DFT results

HSE06 on r2SCAN geometries run on amorphous InGaZnO4 of low density (4.75 g/cm³), O atom (bonded to 1 In, 1 Ga and 2 Zn; 3.40 Å from the defect) at an O vacancy holding one H (charge +1; as H on metal; the missing O was bonded to 1 Ga and 2 Zn; nearest metals Ga at 1.8 Å, Zn at 2.1 Å, Zn at 2.8 Å, In at 3.1 Å and Ga at 3.7 Å) (remark: such values missed their lab check; a learned potential made the glass) finished: ¹⁷O quadrupole coupling constant (C_Q) = 2.95 MHz
r2SCAN+rVV10 run on polar orthorhombic (Pca21) ZrO2 with Lu on 3.12% of the cation sites and Ta on 3.12% of the cation sites, stress-free, one quasi-random Zr30LuTaO64 cell finished: effective coordination number around Lu = 6.8, d_mean(Lu), bond length = 2.230 Å, effective coordination number around Zr = 6.7, d_mean(Zr), bond length = 2.146 Å, effective coordination number around Ta = 6.6, d_mean(Ta), bond length = 2.045 Å
r2SCAN+rVV10//rev-vdW-DF2 run on SiBr2 adspecies on the Si termination of Mo3Si(110) (remark: the same calculation in rev-vdW-DF2 missed its lab check; some starts fell apart, so it may be short-lived) finished: Ead (negative = bound) = -2.80 eV, reaction energy to form it from the gases HBr, SiH4 and H2 = -2.74 eV
transition-state theory on rev-vdW-DF2//r2SCAN+rVV10 run on bare Ru(0001) surface, reaction HfCp(NMe2)3 → Hf(C5H5)(NMe2)2* + NMe2* (HfCp(NMe2)3 = (cyclopentadienyl)tris(dimethylamido)hafnium) at a full inhibitor layer of acetylacetone (enol) (bound by Hacac → C5H7O2* + ½ H2; 2.5 per nm²), less one molecule per cell,, lateral cell area 1.57 nm², under 10 Pa of gas (remark: not checked against measurements; from a constrained structure, not a true saddle; with estimated vibrations) finished: decadic logarithm of the rate coefficient in s⁻¹ for reaction out of the adsorbed state at 250 °C = -6.4
transition-state theory with Eckart tunneling on PW6B95-D3(BJ)//ωB97X-D3(BJ) run on the gas-phase abstraction Ti(N(CH3)2)4 + CH3 → Ti(CH3NCH2)(N(CH3)2)3 + CH4 (remark: not checked against measurements) finished: log10 rate constant (cm3 molecule-1 s-1, 100 °C, high-P limit) = -15.1, log10 rate constant (cm3 molecule-1 s-1, 200 °C, high-P limit) = -14.6, log10 rate constant (cm3 molecule-1 s-1, 300 °C, high-P limit) = -14.3, log10 rate constant (cm3 molecule-1 s-1, 400 °C, high-P limit) = -14.0
HSE06 on r2SCAN geometries run on amorphous In-Ga-Zn oxide (In:Ga:Zn = 2:2:1), Zn atom (bonded to 4 O at 1.92 to 2.03 Å), defect-free, quenched sample 8 (remark: such values missed their lab check; a learned potential made the glass) finished: ⁶⁷Zn quadrupole coupling C_Q (eQV_zz/h) = 16.1 MHz
HSE06 on r2SCAN+rVV10 geometries run on the 180° domain wall on (110) in tetragonal BaTiO3, at -1% biaxial strain across the polar axis (remark: not checked against measurements; may not be converged with the cell's length) finished: domain-wall motion barrier per unit wall area = 58.0 mJ/m²
DD-PBE0 run on F on O's site in amorphous In-Ga-Zn oxide (In:Ga:Zn = 1:4:1), at an O site originally bonded to Ga at 1.81 Å, Ga at 1.93 Å, Ga at 1.94 Å (remark: a learned potential made the glass; not checked against measurements; one site in one model; the ion has left its site, so it's more like an interstitial near a neutral vacancy) finished: (+1/−1) CTL below the CBM = -0.03 eV
r2SCAN run on t-phase HfO2 (P42/nmc) with 18.8% Y (cation-site basis) and 4.69% compensating O vacancies (O-site basis), fully relaxed Hf26Y6O61 supercell, one special quasi-random structure (remark: the same calculation in r2SCAN+rVV10 missed its lab check; the tetragonal cell is distorted, and is tetragonal only on average; linear only in small fields; nearer to cubic than to tetragonal) finished: ⟨ε^S⟩, static relative permittivity = 28.9, minimum principal static dielectric constant (clamped, constant strain) = 25.8, intermediate principal clamped static permittivity ε^S = 26.9, largest principal static dielectric constant at fixed strain = 34.1
ωB97M-V//ωB97X-D3(BJ) run on gas-phase dissociative ionization e⁻ + C3F8 → n-C3F7 + F⁺ + 2 e⁻, parent molecule: octafluoropropane finished: 0 K thermochemical limit for the reaction = 22.75 eV
r2SCAN run on In-Ga-O in the amorphous phase (In:Ga at. ratio 3:1), O atom (bonded to 3 In at 2.06 to 2.13 Å), sample 2, generated by quenching, no defect introduced (remark: such values missed their lab check; a learned potential made the glass) finished: ¹⁷O quadrupole coupling constant (C_Q) = 3.22 MHz, EFG asymmetry parameter η = 0.37
optB86b-vdW on r2SCAN geometries run on nickel monosilicide in Pnma, No. 62, Mo dissolved, chemical-potential range limited by precipitation of the pure elements or by vacancies forming spontaneously, without other compounds as competing phases (remark: the same calculation in r2SCAN missed its lab check) finished: equilibrium Ea for Ni-vacancy-assisted diffusion from the ground-state site, Ni-rich = 3.75 eV, activation energy for Ni-vacancy-mediated diffusion at equilibrium under Si-rich conditions, referenced to the most stable site = 2.77 eV
RPBE on r2SCAN geometries run on clean TiN(100) surface after addition of 5.6 O/nm², recoil ejection of O from the surface, outermost O atom with 2 O-Ti bonds to the surface, recoil along the outward surface normal, 0.71 nm² cell, 0 K (remark: not checked against measurements) finished: energy to remove a neutral O atom to infinity without relaxation = 8.14 eV
HSE06 ΔSCF run on amorphous SiO2 on amorphous InGaZnO4 (model 2), Si atom (bonded to 1 H at 1.47 Å and 3 O at 1.61 to 1.64 Å; bonded to the added H; 3.4 Å into the amorphous SiO2 from the interface) at an O vacancy with added H (charge +1; 2.8 Å into the amorphous SiO2 from the interface) in a stack (remark: atoms' shifts narrowly missed their lab check; one small model of the interface; atoms move off their sites; the frozen core made Si's shifts 12% too large in test molecules) finished: Si 2p CLS vs. mean BE inside defect-free a-SiO2 = -0.15 eV
rev-vdW-DF2 run on Mo substituting for one Si atom at a depth of 0.4 Å in Si-terminated ZrSi2(021), axes c < a < b, Mo relaxes off the site (remark: this method missed its lab check on pure metals; a host atom moved far off its site) finished: Mo-for-Si substitution energy vs. solid molybdenum and silicon = 1.70 eV, segregation energy ΔE_seg referenced to a like site 5.3 Å beneath the surface (negative values favour this site) = -1.08 eV
r2SCAN+rVV10 run on EtOH adsorbed on amorphous SiO2 with 4.1 OH per nm², molecular adsorption, coverage 0.69 nm⁻² (remark: this method missed its lab check; one small patch, and a learned potential made the glass; the surface is metastable, as it has a lower form) finished: energy of adsorption, negative when adsorption is favorable = -1.00 eV
LDA run on layered hexagonal Al0.75Sc0.25N alloyed with Gd (2.08% of the cation sublattice), flat layers imposed, fully relaxed Al35Sc12GdN48 supercell, one special quasi-random structure (remark: not checked against measurements) finished: a = 3.392 Å, c-axis lattice constant = 4.223 Å
r2SCAN run on monoclinic gallium oxide, oxygen-site carbon (C_{O}), O site with Ga coordination number 3 and average bond distance 1.91 Å, supercell moment 1 μB for charge +3, 0 μB for charge +2, metastable atomic arrangement for charge +2 (remark: it has rearranged away from the named sites; one charge is never the lowest (negative U); a lower electronic state was found; such barriers missed their lab check, and real ones can be far lower) finished: classical electron capture barrier at charge +3 from the configuration coordinate diagram = 0.00 eV, Marcus-theory energy barrier to electron capture, initial charge +3 = 0.00 eV
HSE06 run on wurtzite gallium nitride, vacancy–boron complex (V_{Ga}–B_{Ga}), total magnetic moment 2 μB for q = +1 and 3 μB for q = 0 (remark: the same atoms are lower as another defect; may be a broken-symmetry spin state; the spin is unsure; such values missed their lab check) finished: lattice relaxation energy in charge state +1, starting from the relaxed structure of charge state 0 = 0.53 eV, electron–phonon coupling strength (Huang–Rhys factor) in charge state +1, from the geometry of charge state 0 = 13, effective phonon energy ħΩ in charge state +1, along the +1/0 configuration coordinate = 33 meV, lattice relaxation energy in charge state 0, starting from the relaxed structure of charge state +1 = 0.39 eV, electron–phonon coupling strength (Huang–Rhys factor) in charge state 0, from the geometry of charge state +1 = 10, effective phonon energy ħΩ in charge state 0, along the +1/0 configuration coordinate = 29 meV
r2SCAN on r2SCAN+rVV10 geometries run on 180° domain wall on (010) in ferroelectric orthorhombic Pca2_1 HfO2 with N substituted for O at the wall, with the tetragonal pattern kept and the polar layers in register, at -1% biaxial strain across the polar axis, charge -1, defect at (0.25, 0.25, 0.25) of the non-polar parent's cell, 4-fold O site, one defect per 53 Å² of wall (remark: not checked against measurements; uncorrected for its images' field, which can attract the wall) finished: binding energy of the defect to the domain wall, positive for attraction = 0.004 eV, absolute value of the defect energy difference between the two domains = 0.001 eV
r2SCAN + T-matrix and Boltzmann transport run on β-silicon nitride, iron interstitial (Fe_{i}), 1 × 10^20 defects per cm^3, each with charge +1 and 3 unpaired electrons, no phonon scattering by free carriers (remark: this method missed its lab check on dopants that give free carriers; the defect's scattering is probably a little low; leaves out scattering by the defect's spin or reorientation; this method makes the pure crystal's conductivity far too high) finished: mean phonon-defect scattering rate τ⁻¹ at a frequency of 2 THz = 0.91 ns⁻¹, mean phonon-defect scattering rate τ⁻¹ at a frequency of 3 THz = 9.9 ns⁻¹, mean phonon-defect scattering rate τ⁻¹ at a frequency of 4 THz = 290 ns⁻¹, mean phonon-defect scattering rate τ⁻¹ at a frequency of 6 THz = 8.3 ns⁻¹, mean phonon-defect scattering rate τ⁻¹ at a frequency of 8 THz = 14 ns⁻¹, mean phonon-defect scattering rate τ⁻¹ at a frequency of 12 THz = 28 ns⁻¹
LAK + Boltzmann transport with a constant relaxation time run on Y2CoGa8 in P4/mmm, No. 123, geometry optimized at the r²SCAN level (remark: the same calculation in r2SCAN missed its lab check on Hall coefficients for a constant mean free path; so anisotropic that a polycrystal's value can lie far from the mean) finished: initial slope dρ_H/dB of the ordinary Hall resistivity for B ∥ a at 295 K (negative if electron-like) = -1.87 ×10⁻¹⁰ m³/C, ordinary part of the weak-field Hall coefficient at 295 K for H//c (RH < 0 if electron-like) = -3.54 ×10⁻¹⁰ m³/C, direction-averaged ordinary low-field Hall coefficient RH at 295 K (negative for electrons) = -2.42 ×10⁻¹⁰ m³/C
optB88-vdW//rev-vdW-DF2 run on the reaction 1/2 [Cu(iPr-amd)]2(g) + 3/2 [AlI3]2(g) + 11/2 H2(g) → CuAl2(s) + AlH2(iPr-amd)(g) + 9 HI(g), iPr-amd: N,N'-diisopropylacetamidinate (remark: this method missed its lab check, putting depositions too far uphill) finished: E_elec(products) − E_elec(reactants) = 8.62 eV, ΔG at 200 °C with each gas at 1 bar = 6.18 eV, ΔG at 300 °C with each gas at 1 bar = 5.74 eV, ΔG at 400 °C with each gas at 1 bar = 5.31 eV
PBEsol ΔSCF on r2SCAN+rVV10 geometries run on hydroxylated (-111) surface of monoclinic HfO2 with 2.3 terminal and 2.3 bridging OH groups per nm², C atom (in C9H24HfN3O3; bonded to 2 H, N and C; one of 2 alike) of the adsorbed product of the step O-Hf(NEtMe)3* + O3 → O-Hf(NEtMe)2(NMeCHMe-OOOH)* (earlier: Hf(NEtMe)4 binds at O-H and loses NEtMe as HNEtMe), surface coverage 0.76 nm⁻² (remark: its lab check passed, but had no case like this; the product may have lower forms) finished: C 1s core-electron binding energy (CEBE) from the adsorbate-free substrate's vacuum level on a scale anchored to one measured line = 290.75 eV
HSE06 on r2SCAN geometries run on amorphous mixed oxide of indium, gallium and zinc in the atomic proportions 1:3:2, Zn atom (bonded to 4 O; 3.43 Å from the defect) at an O vacancy holding one H (charge -1; as H on metal; the missing O was bonded to 2 In and 1 Ga; nearest metals In at 1.4 Å, In at 1.8 Å, Ga at 2.3 Å, Zn at 3.4 Å and Zn at 3.4 Å) (remark: such values missed their lab check; a learned potential made the glass; metals trap two of the electrons, and in HSE06 such forms are almost never as stable as charge +1) finished: ⁶⁷Zn quadrupole coupling C_Q (eQV_zz/h) = 23.2 MHz
HSE06 run on 4H-silicon carbide, silicon-site copper (Cu_{Si}), 4H polytype, charge -1, spin 1, on the hexagonal site of Si, about C3v symmetry, nucleus: Cu with 4 C at 2.00 to 2.03 Å, part of the defect and with the most spin (remark: transition-metal guests' couplings missed their lab check; not fully relaxed; much of the isotropic part may be the PAW potential's error; the orbital term is left out, and may be large) finished: smallest-magnitude principal value of the ⁶³Cu hyperfine tensor = -95.4 MHz, middle-magnitude principal ⁶³Cu HFCC = -95.4 MHz, largest-magnitude principal ⁶³Cu HFCC = -252 MHz, A_iso^core(⁶³Cu) = -64.1 MHz
r2SCAN-D4//rev-vdW-DF2 run on solid Al(C9H22N3Si)(Me)2 (C9H22N3Si has SMILES [CH2-][Si](C)(C)C1N(C)CN(C)CN1C), molecular crystal, SG P21/c, 4 f.u./primitive cell (remark: the same calculation in rev-vdW-DF2 missed its lab check on differences between like compounds) finished: E_sub (no ZPE or thermal corrections) = 103.9 kJ/mol, sublimation enthalpy at 298 K, estimated as the static lattice energy magnitude minus 2RT = 99.0 kJ/mol, D4 vdW part of the vibrationless sublimation energy = 62.9 kJ/mol
B2GP-PLYP-D3(BJ)//ωB97X-D3(BJ) run on gas-phase dissociative electron attachment e⁻ + TaMe → Ta⁻ + CH3 (remark: not checked against measurements; an atom's spin-orbit lowering may be too small) finished: 0 K thermochemical limit for the reaction = 2.68 eV
rev-vdW-DF2//r2SCAN+rVV10 run on SnF4(001), reaction Sn* + 4 F* + 4 Sn(acac)2(g) → Sn vacancy + Sn(acac)4(g) + 4 SnF(acac)(g) at a top Sn atom (originally bonded to 6 F), 1.65 nm² cell (remark: r2SCAN+rVV10 missed its lab check on which materials etch) finished: overall reaction energy per atom removed = 2.82 eV
B3LYP-D4/C-PCM run on second transition state in the aqueous oxidation of the Si-Si bond of Si(SiH3)2(OH)-SiH3 (a cluster model of silicon) by H2O2, 2 further explicit waters, etchant at 1 mol/L, multistep oxidation; at this point: Si-O forms, Si-Si breaks, O-O breaks and H transfer finished: Si–Si_LG distance (LG: leaving group) = 2.423 Å, imaginary frequency magnitude = 350 1/cm
rev-vdW-DF2//r2SCAN+rVV10 run on clean Si(001)-2×1 with a single Sb atom immediately beneath the site, reaction Si2H6(g) → Si2H5* + H* (dissociative adsorption) at the two atoms of one dimer (bare Si and bare Si), cell cross-section 2.36 nm² parallel to the surface (remark: not checked against measurements) finished: energy of reaction, from isolated reactants to product = -2.08 eV, E(product, best site found) − E(separated reactants) = -2.33 eV
PBEsol ΔSCF on r2SCAN+rVV10 geometries run on p(2×2) asymmetric-dimer reconstruction of clean Si(100), O atom (bonded to H and C) of intact adsorbed EtCOOH, surface coverage 0.85 nm⁻² finished: O 1s core-electron binding energy (CEBE) from the adsorbate-free substrate's vacuum level on a scale anchored to one measured line = 537.21 eV